{"formula": "orthorhombic Rh₂PdZn₃", "sg": "Cmmm", "xc": "r2SCAN meta-GGA", "formation enthalpy [eV per atom]": -0.52}
{"formula": "monoclinic Y₄SiAsS₂", "sg": "P2/m", "xc": "r2SCAN meta-GGA", "Y 4d orbital occupancy per atom": 2.0, "Si 3p orbital occupancy per atom": 3.2, "occupied Si 3p band centre relative to EF [eV]": -1.84, "As 4s orbital occupancy per atom": 1.5, "occupied As 4s band centre relative to EF [eV]": -11.21, "As 4p orbital occupancy per atom": 3.9}
{"formula": "tetragonal Ti₂AlSi₂", "sg": "P4/mbm", "xc": "r2SCAN meta-GGA", "worst-axis ρ0λ [×10⁻¹⁶ Ω m²]": 20.0, "current spin polarization [%]": 20}
{"formula": "Ag2Ga3", "sg": "P-3m1", "xc": "r2SCAN meta-GGA", "Fermi-level density of states [per eV per atom]": 0.33}